At the r2SCAN with half a core hole level, an O atom (of a hydroxyl; neighbours In at 2.09 Å (which has 7 O), In at 2.19 Å (6 O), In at 2.36 Å (6 O); H at 1.006 Å; 1.01 Å from the defect) at interstitial H (charge +1; as a hydroxyl; nearest metals In at 2.3 Å, In at 2.5 Å, In at 2.8 Å, In at 2.8 Å and In at 2.8 Å) in a-In-Ga-O (cation ratio In:Ga = 2:1) (remark: such values missed their lab check; a learned potential made the glass) shows a shift of the onset of the O K-edge absorption (relative to the same atom without the defect) of 2.18 eV and a shift of the centroid of the O K-edge absorption (relative to the same atom without the defect) of 1.95 eV. At the r2SCAN+rVV10 level, a (110) MgO/ZnO superlattice in the rock-salt structure (alternating 1 and 1 cation layers, stress-free, space group P4/mmm) (remark: not checked against measurements) shows an effective coordination number of Zn of 6, a largest displacement of Zn from its ideal site of 0.00 Å and a largest displacement of O from its ideal site of 0.00 Å. At the DFT-r2SCAN level, an O atom (bonded to 1 Al at 1.93 Å, 2 Hf at 2.10 to 2.16 Å and 1 Mo at 2.33 Å; bonded to the added Al; 1.6 Å into the monoclinic HfO2(010) from the electrode's outer plane) at Al on Mo's site (in the electrode's outer plane) in a stack of monoclinic HfO2(010) between Mo(110) electrodes (remark: one small model of the interface) shows a Bader charge of O (ground state) of -1.52 e and a gain of electrons on the atom with a core hole (in the bands within about 1 eV of the Fermi level) of -0.01. According to ωB97M-V/SMD//B3LYP-D4 with no outer waters, the aqueous conversion of [Cd(C3H2O4)(OH)(H2O)3]⁻ (distorted trigonal bipyramidal, singlet, ligand bound by 1 carboxyl O) to [Cd(C3H2O4)(OH)(H2O)2]⁻ (tetrahedral, singlet, ligand bound by 1 carboxyl O) (balanced by liquid water; ligand, in any protonation state: malonate) (remark: not checked against measurements) has a standard Gibbs energy change at 25 °C of 0.3 kJ/mol. At the r2SCAN+rVV10 level, the band of the Al-O stretch of OH bonded to two Al (one mode per cell) at the reacting site after the step O-H* + SiMe3Cl → O-SiMe3* + HCl on (0001)-oriented α-Al2O3 with a hydroxylated surface (15.3 bridging OH sites/nm²) (simulation cell of 1.4 nm²) (remark: such values missed their lab check in r2SCAN+rVV10; the product may have lower forms; less sure, as it couples to atoms that were held) shows a harmonic wavenumber of 665 cm-1. At the DD-RSH-CAM level, gallium-site iridium (Ir(Ga)) in zinc blende GaSb (remark: an unsure finite-size correction; spin-orbit coupling matters here, and is left out; less sure for a partly filled d or f shell) shows a transition level above valence band (0/-1) of 0.58 eV and a transition level below conduction band (0/-1) of 0.43 eV. At the DFT-r2SCAN level, titanium-site yttrium (Y(Ti)) in Ti5Si3 [P63/mcm, hexagonal] (most stable of the symmetry-inequivalent sites) (remark: not checked against measurements) shows a solution energy (against bulk Y and bulk Ti) of 0.92 eV. According to r2SCAN+rVV10//rev-vdW-DF2, Ir(Me-amd)(CO)2 adsorbed on Ir(111) precovered with 6.2 CH3 per nm² (1.61 nm² cell, Me-amd: N,N'-dimethylacetamidinate) (remark: the same calculation in rev-vdW-DF2 missed its lab check on clean surfaces) has an adsorption energy (negative if bound) of -2.40 eV and a change in adsorption energy from the clean surface (positive if weaker) of 1.56 eV. According to PBEsol at r2SCAN's lattice, Pt on Si's site next to S on Si's site in diamond cubic Si [Fd-3m] (charge -2, C1 symmetry) has a mean distance from S to 2 Si neighbours (for the defect's S, 64-site cell, one k-point) of 2.130 Å. At the LAK on r2SCAN geometries level, an In atom (bonded to 6 O; 3.96 Å from the defect) at an O vacancy (charge +2; the missing O was bonded to 4 Zn; nearest metals Zn at 2.3 Å, Zn at 2.4 Å, Zn at 2.4 Å, Zn at 3.3 Å and Zn at 3.4 Å) in amorphous InGaZnO4 (remark: such values missed their lab check, which had only other elements; a learned potential made the glass) shows a quadrupole coupling C_Q of ¹¹⁵In of 163 MHz. According to PBEsol ΔSCF on r2SCAN+rVV10 geometries, an Al atom (in C2H6Al; bonded to 2 C, and to Al of the surface) of the adsorbed product of the step AlMe3 → AlMe2* + Me* on bare Al(111) (coverage 0.91 per nm²) (remark: not checked against measurements; the product may have lower forms) has a core-level Al 2p3/2 binding-energy shift (relative to Al bonded to 3 C in gaseous AlMe3, after adding the adsorbate-free surface's work function) of -2.66 eV. At the PBEsol ΔSCF on r2SCAN+rVV10 geometries level, a C atom (bonded to 2 H, O and C; one of 5 alike) of intact adsorbed Nb(OEt)5 on α-cristobalite SiO2(101) with 4.9 single silanols per nm² (coverage 0.61 per nm²) (remark: not checked against measurements) shows a core-level C 1s binding-energy shift (relative to C bonded to 2 H, O and C in gaseous Nb(OEt)5) of -0.18 eV. According to DFT-PBEsol, Ca(i) diffusion in cuprite (Cu2O) (path: the lowest for long-range travel, charge +2) (remark: a rival form or path lies close; not checked against measurements) has a migration volume (positive if pressure raises the barrier) of -10.2 Å³, a slope of the migration barrier with tensile biaxial strain in the (001) plane (minimum over orientations) of -16 meV/%, a slope of the migration barrier with tensile biaxial strain in the (001) plane (maximum over orientations) of 89 meV/%, a slope of the migration barrier with tensile strain under uniaxial stress along [110] (minimum over orientations) of -43 meV/% and a slope of the migration barrier with tensile strain under uniaxial stress along [110] (maximum over orientations) of 40 meV/%. According to rev-vdW-DF2, the reaction MoH2(EtCp)2* + H* → MoH(EtCp)2* + H2* on Mo(110) precovered with 9.1 H per nm² (A = 1.75 nm²) (remark: this method missed its lab check on clean surfaces' barriers; an adsorbate's ring lies on the surface, and has nearly left its metal; the barrier may be too high, as the path starts above the reactants' lowest state) has an activation barrier from the separately adsorbed reactants of 2.45 eV. At the DFT-r2SCAN level, a Ga atom (bonded to 4 O; 3.22 Å from the defect) at an O vacancy holding one H (charge -1; as H on metal; the missing O was bonded to 1 In and 2 Ga; nearest metals Ga at 1.6 Å, Ga at 1.6 Å, In at 2.3 Å, In at 3.4 Å and Ga at 3.6 Å) in amorphous In-Ga oxide (In:Ga = 1:1) (remark: such values missed their lab check; a learned potential made the glass; metals trap two of the electrons, and in HSE06 such forms are almost never as stable as charge +1) shows a quadrupole coupling C_Q of ⁷¹Ga of 16.0 MHz and a field-gradient asymmetry η of 0.72. At the LAK on r2SCAN geometries level, an O atom (bonded to 4 Zn; 3.49 Å from the defect) at an O vacancy holding one H (charge +1; as H on metal; the missing O was bonded to 1 In and 3 Zn; nearest metals Zn at 1.9 Å, Zn at 1.9 Å, In at 2.4 Å, Zn at 2.8 Å and In at 3.0 Å) in a-In-Zn-O (cation ratio In:Zn = 1:2) (remark: such values missed their lab check; a learned potential made the glass; includes a lasting rearrangement of the glass) shows a quadrupole coupling C_Q of ¹⁷O of -1.49 MHz.